| compound | symmetry | case | method | remark | result |
|---|---|---|---|---|---|
| bare Ru(0001) | - | ordered monolayer of the thiol C12H26S (R-SH → RS* + ½ H2, R = dodecyl), 3.97 molecules per nm², 1 per cell | rev-vdW-DF2 | this kind of calculation missed its lab check | monolayer thickness (top atom of the uncoated surface to top atom of the molecules, excluding H) 12.7 Å |
| anatase TiO2 | I41/amd | Fe on Ti's site, charge -2, spin 2, about D2d symmetry | PBEsol on HSE06 geometries | - | integrated spin density summed over all Fe sites 3.77 electrons; integrated spin density summed over all O sites 0.56 electrons; integrated spin density summed over all Ti sites -0.33 electrons |
| β-Ga2O3(010) slab with a fluorinated surface holding 11.6 F per nm² | - | reaction Ga* + F* + SiCl4(g) → GaCl* + SiFCl3(g) at a top Ga atom (originally bonded to 3 F and 2 O), surface unit cell of 1.37 nm² | HSE06-D3(BJ)//r2SCAN+rVV10 | not checked against measurements; the surface is metastable, as it has a lower form | energy of reaction for ligand uptake -0.97 eV |
| C2H6 adsorbed at the bare (100) facet of MgO | - | molecularly adsorbed at 0.71 per nm² | ωB97M-V//r2SCAN+rVV10 | - | binding energy to the surface (negative if bound) -0.26 eV |
| interstitial N in a stack of amorphous Al2O3 between W(110) electrodes with 6.2 more O per nm² | - | 1.3 Å from the electrode's outer plane at interface 1, 8.8×10¹³ per cm² | HSE06 | one site in one model; the defect moves or rebonds away from this site; includes a wider rearrangement of the stack; not checked against measurements | E^f at EF of the metal electrode, vs. N2 molecules -1.94 eV |
| In-Zn-O in the amorphous phase (In:Zn at. ratio 1:1) | - | Zn atom (bonded to 4 O at 1.93 to 1.98 Å) (the higher in coupling of 2 such), quenched sample no. 3, free of defects | LAK on r2SCAN geometries | such values missed their lab check; a learned potential made the glass | electric quadrupole interaction constant C_Q(⁶⁷Zn) 29.5 MHz |
| HfO2, polar orthorhombic phase (Pca21) | - | -1% biaxially strained (111) film, homogeneous polarization reversal by polar/spacer layer interchange | r2SCAN | the same calculation in r2SCAN+rVV10 missed its lab check; another path to the same state is lower; real films switch at far lower fields | intrinsic Ec from the steepest slope of the path (forward) 14.3 MV/cm; intrinsic Ec from the steepest slope of the path (backward) 14.3 MV/cm |
| gallium(III) phosphide | - | Fe interstitial defect | DD-RSH-CAM | - | nearest-neighbor Fe-P distance (charge state +2) 2.40 Å; nearest-neighbor Fe-P distance (charge state +1) 2.36 Å; nearest-neighbor Fe-Ga distance (charge state 0) 2.49 Å |
| gaseous Mg(O2CH)2 | - | name: bis(formato)magnesium | binary-encounter-Bethe (BEB) theory on Hartree-Fock orbitals with an ωB97M-V threshold | not checked against measurements | total EI cross section (12 eV) 0.0206 Å²; total EI cross section (15 eV) 0.521 Å²; total EI cross section (20 eV) 2.13 Å²; total EI cross section (30 eV) 5.41 Å²; total EI cross section (50 eV) 8.73 Å²; total EI cross section (70 eV) 9.94 Å² |
| isolated Ni adatom on Cl-terminated Si(100)-(2×1) (one Cl per dimer atom) | - | - | transition-state theory on PBEsol with r2SCAN+rVV10's prefactor | the same calculation in r2SCAN+rVV10 missed its lab check on barriers; it lies within the top layers, so is no ordinary adatom | hop frequency per pathway in the second easiest direction at 25 °C 1.6e-13 s⁻¹; hop frequency per pathway in the second easiest direction at 100 °C 2.2e-08 s⁻¹; hop frequency per pathway in the second easiest direction at 250 °C 0.016 s⁻¹; hop frequency per pathway in the second easiest direction at 400 °C 28 s⁻¹ |
| HfCp(NMe2)3 adsorbed on bare C54-TiSi2(001) | - | molecularly adsorbed at 0.64 per nm² | optB88-vdW | partly dissociated, with a bond stretched by over 18%; the thin slab distorts; the surface is metastable, as it has a lower form | shortest N(adsorbate)-Ti(surface) bond length 2.20 Å |
| 3C-silicon carbide | F-43m | Si-site Cu, ground-state structure at each charge state q | DD-r2SCAN | the spin is unsure; not checked against measurements | ε(0/−) − Ev 1.54 eV; pressure coefficient of the energy separation from the VBM up to the (0/-1) level 3 meV/GPa; linear pressure coefficient of E_CBM − ε(0/-1) -5 meV/GPa |
| OH⁻-mediated Si–N bond breaking in the Si(NHSiH3)F2-NHSiH3 cluster model of silicon nitride in water | - | extra explicit waters: 3, etchant: 1 M, mechanism: associative | r2SCAN-D4/SMD//B3LYP-D4 | this method missed its lab check; in ωB97M-V/SMD it lies below a neighboring minimum, so is no barrier from that side | ΔG‡ for Si-N cleavage with H transfer via TS3 measured from the separated reactants at 25 °C -10.2 kJ mol⁻¹ |
| the gas-phase reaction TeH(tBu) → Te + isobutane | - | - | transition-state theory on r2SCAN-D4//PBE0-D3(BJ) | not checked against measurements; the products need a change of spin | log10 of the high-pressure-limit rate constant in s⁻¹ at 200 °C -3.8; log10 of the high-pressure-limit rate constant in s⁻¹ at 300 °C -0.8; log10 of the high-pressure-limit rate constant in s⁻¹ at 400 °C 1.3 |
| zinc-blende SiGe | F-43m | N on Si's site, an ordered alloy, net spin 0 μB at charge +1 and 1 μB at charge 0 | DD-r2SCAN | such values missed their lab check | Franck–Condon energy EFC in final charge state +1, from the ground-state geometry of initial charge state 0 0.04 eV; HR factor, q = +1, starting at the q = 0 geometry 1.5; 1D effective phonon energy ħΩ, charge +1, +1/0 CCD 27 meV; Franck–Condon energy EFC in final charge state 0, from the ground-state geometry of initial charge state +1 0.04 eV; HR factor, q = 0, starting at the q = +1 geometry 1.5; 1D effective phonon energy ħΩ, charge 0, +1/0 CCD 27 meV |
| amorphous In-Ga-Zn oxide (In:Ga:Zn = 5:1:3) | - | Zn atom (bonded to 4 O; 3.81 Å from the defect) at an O vacancy holding one H (charge +1; as H on metal; the missing O was bonded to 3 In and 1 Ga; nearest metals Ga at 1.8 Å, In at 2.2 Å, In at 2.3 Å, In at 2.3 Å and In at 3.4 Å) | r2SCAN | such values missed their lab check; a learned potential made the glass; the sign means little, as η is near 1 | electric quadrupole interaction constant C_Q(⁶⁷Zn) 12.7 MHz; electric-field-gradient (EFG) asymmetry η 0.91 |
| amorphous In-Ga-Zn-O (In:Ga:Zn = 4:2:3) | - | O atom (bonded to 1 In and 2 Zn; 3.31 Å from the defect) at an O vacancy holding one H (charge -1; as H on metal; the missing O was bonded to 2 In and 2 Zn; nearest metals Zn at 1.8 Å, Zn at 1.9 Å, In at 2.1 Å, In at 2.5 Å and Zn at 3.6 Å) | HSE06 on r2SCAN geometries | such values missed their lab check; a learned potential made the glass; it may ionize in a larger cell; metals trap two of the electrons, and in HSE06 such forms are almost never as stable as charge +1 | electric quadrupole coupling constant C_Q of the O-17 nucleus 5.65 MHz |
| Ge substituting for one Ta atom in the first layer of the Ta(110) surface | - | - | rev-vdW-DF2 | this method missed its lab check on pure metals | substitutional energy of Ge at the Ta site (μ_Ge and μ_Ta from the pure solids) -1.22 eV; energy change on moving the impurity to this site from an equivalent site 4.6 Å below the surface -0.86 eV |
| hydrolytic cleavage of the Si–H bond in SiH(SiH3)2-H (a cluster representing silicon) in liquid water | - | microsolvated by 3 additional waters, in pure water, associative channel | ωB97M-V/SMD//B3LYP-D4 | this method missed its lab check | gas-phase electronic component of the free-energy barrier at 25 °C 123.8 kJ mol⁻¹; continuum solvation term of the activation Gibbs energy ΔG‡ at 25 °C -36.2 kJ mol⁻¹; zero-point vibrational energy (ZPVE) contribution to the Gibbs energy of activation at 25 °C -5.5 kJ mol⁻¹; thermal enthalpy part of the Gibbs energy barrier at 25 °C -3.6 kJ mol⁻¹; −TΔS‡ at 25 °C 49.4 kJ mol⁻¹ |
| pristine TiN(100) | - | reaction [C6H6N]* + MoOCl4 → Cl* + [C6H6N]MoOCl3 at a full inhibitor layer of aniline (bound by aniline → C6H6N* + ½ H2; 4.5 per nm²), 1.78 nm² surface unit cell | optB88-vdW//r2SCAN+rVV10 | not checked against measurements; an unconfirmed saddle; its electronic state is in doubt; other bonds change too; the adsorbed precursor is ionized, so this holds only at about one per cell | activation energy from the adsorbed state 0.98 eV |
| the gas-phase dissociation AlH3(NMe3) → AlH2(NMe3) + H | - | - | ωB97M-V//ωB97X-D3(BJ) | not checked against measurements | bond dissociation energy at 0 K 3.87 eV |
| amorphous In-Ga-Zn-O (In:Ga:Zn = 3:1:2) | - | In atom (bonded to 6 O; 3.51 Å from the defect) at an O vacancy holding one H (charge +1; as H on metal; the missing O was bonded to 3 In and 1 Zn; nearest metals Zn at 1.8 Å, In at 2.1 Å, In at 2.5 Å, In at 2.6 Å and Zn at 3.6 Å) | LAK on r2SCAN geometries | such values missed their lab check, which had only other elements; a learned potential made the glass | nuclear quadrupole interaction constant C_Q(¹¹⁵In) -81 MHz |
| ZnF2(110) carrying one additional ZnF2 formula unit | - | reaction Zn(CH3)* + F* + CH4(g) → Zn(CH3)2* + HF(g) at the added Zn atom (originally bonded to 5 F), surface unit cell of 1.65 nm² | RPBE//r2SCAN+rVV10 | not checked against measurements; a state may be metastable | energy of reaction for ligand uptake 2.38 eV |
| free-standing (112) slab of tetragonal (P42/nmc) Hf0.5Zr0.5O2 with 7 cation layers | - | indexed with a = 3.6 Å, b = 3.6 Å, c = 5.2 Å, alternating Hf/Zr layers, no adsorbates | one-shot HSE06 on r2SCAN+rVV10 orbitals and geometries | not checked against measurements; the film left that phase as it relaxed, and what it became depends on the search; the k-mesh can miss a band edge | ionisation energy I (mean of top and bottom faces) 7.26 eV; E_vac − E_CBM averaged over both faces 2.08 eV; calculated band gap (counting any surface states) 5.2 eV |